Simulation summary

According to LAK on r2SCAN geometries, an In atom (bonded to 5 O at 2.04 to 2.34 Å) in InGaZnO₄ (amorphous, low density, 5.53 g/cm³) (undefected host, quenched structure no. 2) (remark: such values missed their lab check, which had only other elements; a learned potential made the glass; the sign means little, as η is near 1) has a ¹¹⁵In nuclear quadrupole coupling constant (C_Q) of -268 MHz.

According to r2SCAN+rVV10, the reaction [C2HN3]H* + RuO4 → [C2HN3]ORuO2(OH)* at a full inhibitor layer of 1,2,4-triazole (bound by triazole + OH* → C2H2N3* + H2O; 3.4 per nm²) on amorphous SiO₂ with 4.1 OH/nm² (supercell area of 1.45 nm²) (remark: not checked against measurements; one patch of a glass that a learned potential made; the slab has a lower form) has an apparent barrier (transition state vs. separated reactants) of 0.64 eV, a transition-state energy relative to the adsorbed state of 1.18 eV and a reaction energy with the products still adsorbed, referenced to the separated reactants of -1.63 eV.

At the r2SCAN+rVV10//rev-vdW-DF2 level, the reaction Mo((CH3)3CN)2(N(CH3)2)2(NH)* → Mo((CH3)3CN)2(N(CH3)2)(NH)* + N(CH3)2* on Mo/N-terminated β-Mo2N(001) (remark: this method puts whole depositions too far uphill; the program warned about an electronic state) shows a surface reaction energy ΔE, each adsorbate in its own cell of -1.60 eV.

At the r2SCAN level, a nitrogen interstitial in diamond cubic Si in Fd3̄m (charge 0, Cs symmetry, local vibrational mode: the 4th highest of 4, mostly of atoms other than the defect's N) shows a harmonic vibrational frequency of 525 1/cm.